Task: estimate the HSE06@PBE result for a neutral N interstitial in InGa3Al2N6 (space group Cm) (24-atom cell).
Answer: theoretical maximum gap around the Fermi energy 2.015 eV, theoretical energy gap between occupied and unoccupied states 2.015 eV, M_tot per cell 1 μB and maximum local spin moment 0.218 μB

Task: estimate the DFT-LDA result for InTe (space group P63/mmc).
Answer: ΔHf -0.27 eV per atom
Experimentally, InTe (I4/mcm) has a formation enthalpy of -17.2 kcal/mol, or -0.373 eV/atom (298 K).